pristine Cu(100) surface, reaction CoCp(CO)2 → Co(C5H5)(CO)* + CO* (dissociative adsorption), 1.01 nm² cell by r2SCAN+rVV10 (remark: not checked against measurements) -> reaction energy (from the separated reactants to the product) -2.01 eV
the reaction SiBr3Cl* → SiBr3* + Cl* on Si-terminated hexagonal MoSi2(10-11) by r2SCAN+rVV10//rev-vdW-DF2 (remark: not checked against measurements; the surface itself rearranges) -> reaction energy (each species adsorbed separately) -1.08 eV
amorphous Al3O3N, reaction Al-N + NH3 → Al-NH2 + H-N of one molecule with one Al-N bond, lowest found in a search over such bonds by rev-vdW-DF2 on r2SCAN+rVV10 geometries (remark: the same calculation in r2SCAN+rVV10 missed its lab check on reaction energies; a learned potential made the glass; the search is unsure in glasses with a metal; the attacked bond doesn't fully break) -> reaction energy (from the free gas and the empty glass, negative if favourable) -0.90 eV
GaN(0001), with OH on three in four of the top Ga atoms and H2O on the rest, reaction O-H* + SiH3(NiPr2) → O-SiH3* + HNiPr2 (first ligand exchange), 1.05 nm² cell by ωB97M-V//r2SCAN+rVV10 (remark: not checked against measurements; other bonds change too; the polar slab has an unscreened field) -> reaction energy (from the separated reactants to the separated products) -0.58 eV, reaction energy (from the separated reactants to the adsorbed products, before desorption) -1.09 eV, desorption energy of the gaseous product 0.51 eV
amorphous Si$_3$N$_4$ functionalized with NH$_2$ (4.3/nm²) and NH (4.3/nm²), etch step (*N)2(*NH)SiF + HF(g) + HF(g) → (*N)(*NH)SiF2 + *NH + HF(g) (HF breaking the Si-N back bond (to *N), with a second HF as the proton's relay), at the Si that starts bonded to F at 1.61, N at 1.70, N at 1.78 and N at 1.82 Å, whose 1.78 Å bond breaks, 1.16 nm² cell by HSE06-D3(BJ)//r2SCAN+rVV10 (remark: not checked against measurements; one patch of a glass that a learned potential made; one site of one small amorphous model; the surface is metastable, as it has a lower form) -> reaction energy (from the separated reactants to the separated products, at the best site found) -2.11 eV
MoO$_2$Br$_2$* + SiH$_3$* -> MoO$_2$Br* + SiH$_3$Br* on Si-terminated Mo$_5$Si$_3$ (110) by r2SCAN+rVV10//rev-vdW-DF2 (remark: this method puts whole depositions too far uphill) -> reaction energy (each species adsorbed separately) 0.26 eV
reaction C6H6* → cyclo[CCHCHCHCHCH]* + H* on Ru/Si-terminated CsCl-type RuSi(110) precovered with 14.4 Si per nm², 0.97 nm² cell by optB88-vdW//rev-vdW-DF2 (remark: not checked against measurements; the surface itself rearranges) -> reaction energy (each species adsorbed separately) -0.10 eV
amorphous phase of GeSe, reaction Ge-Ge + CH3OH → Ge-OCH3 + H-Ge of one molecule with one Ge-Ge bond, at one 2.47 Å bond picked as typical, with the attacked Ge bonded to 2 Se and 2 Ge, and the leaving Ge to 2 Se and 2 Ge at angles of 91°, 102° and 151° to the bond by r2SCAN+rVV10 (remark: this method missed its lab check on reaction energies; a learned potential made the glass; other bonds change too) -> reaction energy (from the free gas and the empty glass, negative if favourable) 1.59 eV